Computed values

Within HSE06 on r2SCAN geometries, an O atom (bonded to 2 Ga and 1 Zn; 3.33 Å from the defect) at interstitial H (charge +1; as a hydroxyl; nearest metals Ga at 2.5 Å, Ga at 2.6 Å, Ga at 2.6 Å, Zn at 2.7 Å and In at 2.8 Å) in non-crystalline In–Ga–Zn oxide with [In]:[Ga]:[Zn] = 2:3:1 (remark: such values missed their lab check; a learned potential made the glass) is found to have a C_Q (e²qQ/h) of ¹⁷O of 6.30 MHz.
Within r2SCAN meta-GGA, an O atom (bonded to 1 In and 3 Zn; 2.81 Å from the defect) at an O vacancy holding two H (charge +2; as one H on metal and a hydroxyl; the missing O was bonded to 2 In and 1 Zn; nearest metals Zn at 1.9 Å, In at 2.0 Å, In at 2.0 Å, In at 3.2 Å and Zn at 3.9 Å) in amorphous indium zinc oxide with an atomic In:Zn ratio of 1:2 (remark: such values missed their lab check; a learned potential made the glass; the sign means little, as η is near 1) is found to have a C_Q (e²qQ/h) of ¹⁷O of -2.40 MHz and a η_Q of 0.90.
An O atom (bonded to 4 In at 2.12 to 2.45 Å) in amorphous In-Zn oxide (In:Zn = 1:1) (defect-free, quenched sample 5) was studied in r2SCAN with semicore states (remark: such values missed their lab check; a learned potential made the glass), where its C_Q (e²qQ/h) of ¹⁷O equals -1.54 MHz.
An O atom (bonded to 2 In and 2 Ga; to 1 In and 2 Ga without the defect; 3.94 Å from the defect) at an O vacancy (charge +2; the missing O was bonded to 1 In and 2 Ga; nearest metals In at 2.2 Å, Ga at 2.4 Å, Ga at 2.8 Å, In at 2.9 Å and In at 3.4 Å) in amorphous indium gallium oxide with an atomic In:Ga ratio of 1:1 was studied in r2SCAN meta-GGA (remark: such values missed their lab check; a learned potential made the glass; includes a lasting rearrangement of the glass; the sign means little, as η is near 1), where its C_Q (e²qQ/h) of ¹⁷O equals -2.14 MHz and its η_Q equals 0.91.
Within LAK on r2SCAN geometries, an O atom (bonded to 4 In at 2.07 to 2.34 Å) in amorphous indium zinc oxide with an atomic In:Zn ratio of 2:1 (defect-free quenched configuration #8) (remark: such values missed their lab check; a learned potential made the glass) is found to have a C_Q (e²qQ/h) of ¹⁷O of 2.68 MHz.
Within LAK on r2SCAN geometries, an O atom (bonded to 3 In; 3.75 Å from the defect) at an O vacancy (charge +2; the missing O was bonded to 3 In and 1 Ga; nearest metals Ga at 2.0 Å, In at 2.3 Å, In at 2.7 Å, In at 2.8 Å and In at 3.1 Å) in amorphous indium gallium oxide with an atomic In:Ga ratio of 3:1 (remark: such values missed their lab check; a learned potential made the glass) is found to have a C_Q (e²qQ/h) of ¹⁷O of 3.88 MHz.
An O atom (bonded to 1 In and 2 Ga; 3.51 Å from the defect) at interstitial H (charge +1; as a hydroxyl; nearest metals Zn at 2.4 Å, In at 2.7 Å, In at 2.8 Å, Zn at 2.9 Å and Ga at 3.2 Å) in non-crystalline In–Ga–Zn oxide with [In]:[Ga]:[Zn] = 1:4:1 was studied in LAK on r2SCAN geometries (remark: such values missed their lab check; a learned potential made the glass), where its C_Q (e²qQ/h) of ¹⁷O equals 4.87 MHz.
An O atom (bonded to 3 Ga; 2.57 Å from the defect) at interstitial H (charge -1; as H on metal; nearest metals Ga at 1.5 Å, Ga at 2.5 Å, Ga at 2.8 Å, Ga at 2.9 Å and Ga at 2.9 Å) in amorphous gallium zinc oxide with an atomic Ga:Zn ratio of 5:1 was studied in r2SCAN meta-GGA (remark: such values missed their lab check; a learned potential made the glass; usually not the lowest form at this charge; includes a lasting rearrangement of the glass), where its C_Q (e²qQ/h) of ¹⁷O equals 5.93 MHz and its η_Q equals 0.23.
An O atom (bonded to 3 Ga; 2.43 Å from the defect) at an O vacancy holding two H (charge 0; as two H on metals; the missing O was bonded to 2 Ga and 1 Zn; nearest metals Ga at 1.7 Å, Zn at 1.8 Å, Ga at 2.1 Å, Ga at 3.0 Å and Ga at 3.3 Å) in amorphous gallium zinc oxide with an atomic Ga:Zn ratio of 2:1 was studied in LAK on r2SCAN geometries (remark: such values missed their lab check; a learned potential made the glass), where its C_Q (e²qQ/h) of ¹⁷O equals -2.81 MHz.
Within r2SCAN meta-GGA, an O atom (bonded to 2 Ga; 3.75 Å from the defect) at an O vacancy (charge 0; the missing O was bonded to 3 Ga; nearest metals Ga at 1.4 Å, Ga at 1.7 Å, Ga at 2.3 Å, Ga at 3.3 Å and Ga at 3.4 Å) in glassy Ga2O3 (remark: such values missed their lab check; a learned potential made the glass; includes a lasting rearrangement of the glass) is found to have a C_Q (e²qQ/h) of ¹⁷O of 5.82 MHz and a η_Q of 0.80.
Within LAK on r2SCAN geometries, an O atom (bonded to 4 Zn; 2.93 Å from the defect) at an O vacancy (charge 0; the missing O was bonded to 4 Zn; nearest metals Zn at 1.6 Å, Zn at 1.7 Å, Zn at 1.8 Å, Zn at 2.5 Å and In at 3.0 Å) in amorphous indium zinc oxide with an atomic In:Zn ratio of 1:5 (remark: such values missed their lab check; a learned potential made the glass; it may ionize in a larger cell) is found to have a C_Q (e²qQ/h) of ¹⁷O of 1.17 MHz.
An O atom (bonded to 2 Ga and 1 Zn; 3.48 Å from the defect) at an O vacancy with one H 3.3 Å away (charge -1; as H on metal; the missing O was bonded to 2 Ga and 1 Zn; the metals nearest to the vacant site are In at 1.5 Å, Ga at 1.8 Å, Zn at 2.1 Å, In at 3.2 Å and Ga at 3.3 Å) in non-crystalline In–Ga–Zn oxide with [In]:[Ga]:[Zn] = 1:2:1 was studied in LAK on r2SCAN geometries (remark: such values missed their lab check; a learned potential made the glass; metals trap two of the electrons, and in HSE06 such forms are almost never as stable as charge +1), where its C_Q (e²qQ/h) of ¹⁷O equals 5.14 MHz.
Within LAK on r2SCAN geometries, an O atom (bonded to 1 In, 1 Ga and 1 Zn; 2.87 Å from the defect) at an O vacancy with one H 3.5 Å away (charge -1; as H on metal; the missing O was bonded to 3 In and 1 Ga; the metals nearest to the vacant site are In at 1.6 Å, In at 1.8 Å, In at 2.2 Å, Zn at 3.5 Å and Ga at 3.6 Å) in amorphous InGaZnO4 (remark: such values missed their lab check; a learned potential made the glass; metals trap two of the electrons, and in HSE06 such forms are almost never as stable as charge +1) is found to have a C_Q (e²qQ/h) of ¹⁷O of 3.53 MHz.
An O atom (bonded to 4 Zn; 3.53 Å from the defect) at an O vacancy (charge +2; the missing O was bonded to 4 Zn; nearest metals Zn at 1.9 Å, Zn at 2.0 Å, Zn at 2.2 Å, Zn at 2.5 Å and Zn at 3.4 Å) in non-crystalline In–Ga–Zn oxide with [In]:[Ga]:[Zn] = 1:1:4 was studied in HSE06 on r2SCAN geometries (remark: such values missed their lab check; a learned potential made the glass; includes a lasting rearrangement of the glass), where its C_Q (e²qQ/h) of ¹⁷O equals 2.67 MHz.
Within HSE06 on r2SCAN geometries, an O atom (bonded to 1 Ga and 2 Zn; 3.22 Å from the defect) at an O vacancy (charge 0; the missing O was bonded to 2 Ga and 1 Zn; nearest metals Ga at 1.2 Å, Ga at 1.7 Å, Zn at 2.7 Å, Ga at 3.1 Å and Zn at 3.3 Å) in amorphous Ga-Zn oxide (Ga:Zn = 1:1) (remark: such values missed their lab check; a learned potential made the glass) is found to have a C_Q (e²qQ/h) of ¹⁷O of 4.82 MHz.
An O atom (bonded to 2 In and 1 Zn; 1.73 Å from the defect) at interstitial H (charge -1; as a hydroxyl; nearest metals Zn at 2.5 Å, In at 2.8 Å, In at 3.0 Å, In at 3.1 Å and Zn at 3.2 Å) in non-crystalline In–Ga–Zn oxide with [In]:[Ga]:[Zn] = 2:1:2 was studied in HSE06 on r2SCAN geometries (remark: such values missed their lab check; a learned potential made the glass; metals trap two of the electrons, and in HSE06 such forms are almost never as stable as charge +1), where its C_Q (e²qQ/h) of ¹⁷O equals 3.10 MHz.